Crystal & Case & Functional & Remark & Result \\
\hline
surface step RhCl3* + Al* → RhCl2* + AlCl* on the (111) face of rhodium & - & optB88-vdW//rev-vdW-DF2 & this method puts whole depositions too far uphill & ΔE of reaction with adsorbates at infinite separation -0.85 eV \\
amorphous Al2O3 surface bearing 7.2 OH groups per nm² & reaction InMe3 → InC2H6* + CH3* (InMe3 = trimethylindium), 1.11 nm² cell & optB88-vdW//r²SCAN+rVV10 & not checked against measurements; one patch of a glass that a learned potential made; the slab has a lower form & energy of the adsorbed products relative to the separated reactants, with surface annealing -1.44 eV \\
otherwise H-covered Si(001)-2×1, with one C atom in the nearest like top site that isn't bonded to the site & reaction Cl* + H* → HCl(g) (recombinative desorption) at the two atoms of one dimer (Si-Cl and Si-H), 2.36 nm² cell & HSE06-D3(BJ)//r²SCAN+rVV10 with a CCSD(T) cluster correction & not checked against measurements & reaction energy ΔEr to the isolated products 2.93 eV; energy change of reaction up to the adsorbed products 2.76 eV; desorption energy of the gaseous product 0.18 eV \\
clean Mo(110) & reaction [CH3S]* + MoO2Cl2 → Cl* + [CH3S]MoO2Cl at a full inhibitor layer of methanethiol (bound by MeSH → CH3S* + ½ H2; 7.8 per nm²), 1.54 nm² cell & rev-vdW-DF2//r²SCAN+rVV10 & not checked against measurements & reaction energy with the products still adsorbed, referenced to the separated reactants -0.52 eV; reaction energy from the separated reactants to the separated products 0.34 eV \\